Crystal	Case	Theory	Remark	Result
SiCH3(ads) → CH3(ads) + Si(ads) on the Co(0001) surface	-	RPBE//rev-vdW-DF2	not checked against measurements	reaction energy (each species adsorbed separately) 1.00 eV
HCl* dissociation to Cl* + H* over the Si-terminated C54-TiSi$_2$(111) slab	-	rev-vdW-DF2	not checked against measurements	reaction energy (each species adsorbed separately) -1.05 eV
AlH$_3$Br(ads) → AlH$_2$Br(ads) + H(ads) on Al$_3$Sc(111) with mixed Al/Sc termination	-	rev-vdW-DF2	this method puts whole depositions too far uphill	reaction energy (each species adsorbed separately) -0.45 eV
conversion of adsorbed CHCHCCHO and adsorbed oxygen into adsorbed CHCHCCO and adsorbed OH on Ru(10-15)	-	r²SCAN+rVV10//rev-vdW-DF2	not checked against measurements	reaction energy (each species adsorbed separately) 0.32 eV
dissociation of adsorbed MoO$_2$F$_2$ into adsorbed MoOF$_2$ and O on Mo(111)	-	optB88-vdW//rev-vdW-DF2	this method puts whole depositions too far uphill	reaction energy (each species adsorbed separately) -0.02 eV
SiF$_3$I(ads) → SiF$_2$I(ads) + F(ads) on Si-terminated tetragonal MoSi$_2$(112)	-	rev-vdW-DF2	not checked against measurements	reaction energy (each species adsorbed separately) -1.10 eV
clean (110) surface of tungsten	reaction [I]* + MoCl5 → Cl* + [I]MoCl4* at a full inhibitor layer of iodoethane (bound by EtI → C2H4* + I* + ½ H2; 2.7 per nm²), A = 1.48 nm² per cell	optB88-vdW//r²SCAN+rVV10	not checked against measurements	reaction energy (from the separated reactants to the adsorbed products) -1.25 eV; reaction energy (from the separated reactants to the separated products) 1.02 eV
a-HfO$_2$ with an OH site density of 6.7 sites/nm²	reaction SiMe3Cl → SiMe3* + Cl* (SiMe3Cl = chlorotrimethylsilane), A = 1.19 nm² per cell	rev-vdW-DF2//r²SCAN+rVV10	not checked against measurements; one patch of a glass that a learned potential made	reaction energy (from the separated reactants to the adsorbed products, with the surface annealed) -1.31 eV
loss of one H atom from adsorbed RuH(PF$_3$) to the surface, forming Ru(PF$_3$)* and H*, on Al-terminated RuAl(100)	-	optB88-vdW//rev-vdW-DF2	this method puts whole depositions too far uphill	reaction energy (each species adsorbed separately) 0.34 eV
Rh(CH$_3$C(CH$_2$)CH$_3$)F$_5$* → RhF$_5$* + CH$_3$C(CH$_2$)CH$_3$* on the Al/Rh-terminated RhAl(110) surface	-	RPBE//rev-vdW-DF2	this method puts whole depositions too far uphill	reaction energy (each species adsorbed separately) -0.62 eV
CH$_3$N(CH)CH$_3$(ads) → CH$_3$N(C)CH$_3$(ads) + H(ads) on CoAl(110) with mixed Al/Co termination	-	optB88-vdW//rev-vdW-DF2	not checked against measurements	reaction energy (each species adsorbed separately) -1.09 eV
reaction Ni(iPr-amd)* → Ni(CH3CH(CH3)NC(CH2)NCH(CH3)CH3)* + H* on Ni/Si-terminated NiSi(111)	iPr-amd: N,N'-diisopropylacetamidinate	rev-vdW-DF2	this method puts whole depositions too far uphill	reaction energy (each species adsorbed separately) 0.13 eV
amorphous Si$_2$N$_2$O surface with 1.7 NH$_2$/nm², 3.4 OH/nm² and 3.4 NH/nm²	etch step (*NH)2(*O)SiF + HF(g) + H2O(g) → (*NH)(*O)SiF2 + *NH2 + H2O(g) (HF breaking the Si-N back bond, with H2O as the proton's relay), reactant geometry at the Si center: r(Si-F) = 1.59 Å, r(Si-O) = 1.64 Å, r(Si-N) = 1.69, 1.71 Å, the 1.71 Å bond dissociates, in-plane cell area 1.18 nm²	rev-vdW-DF2//r²SCAN+rVV10	not checked against measurements; its edge-sharing tetrahedra may be unusually reactive; one patch of a glass that a learned potential made; one site of one small amorphous model; the surface is metastable, as it has a lower form	reaction energy (from the separated reactants to the separated products) -1.15 eV; reaction energy (from the separated reactants to the adsorbed products, before desorption) -1.66 eV; desorption energy of the gaseous product 0.52 eV
amorphous SiOCN with 11% H (modelled as Si40O40N18C10H14)	reaction Si-N + H2O → Si-OH + H-N of one molecule with one Si-N bond, mean over 3 typical bonds	r²SCAN on r²SCAN+rVV10 geometries	the same calculation in r2SCAN+rVV10 missed its lab check on reaction energies; the glass is a bond-switching model; at some sites the attacked bond doesn't fully break; at some sites it includes a lasting rearrangement of the glass	reaction energy (from the free gas and the empty glass, negative if favourable) 0.93 eV
the reaction Ni(CH2CHCH2)(Cp)* → Ni(cyclo[CCHCHCHCH])(CH2CHCH2)* + H* on Al/Ni-terminated NiAl(110)	-	RPBE//rev-vdW-DF2	this method puts whole depositions too far uphill	reaction energy (each species adsorbed separately) 0.15 eV
PSG with a cation fraction P/(P + Si) of 1/9 (model Si$_{32}$P$_4$O$_{74}$)	reaction Si-O + HCl → Si-Cl + H-O of one molecule with one Si-O bond, a single typical 1.63 Å bond between the attacked Si (bound to 4 O) and the leaving O (bound to 2 Si, bond angle 156°)	r²SCAN on r²SCAN+rVV10 geometries	the same calculation in r2SCAN+rVV10 missed its lab check on reaction energies; the glass is a bond-switching model	reaction energy (from the free gas and the empty glass, negative if favourable) 0.91 eV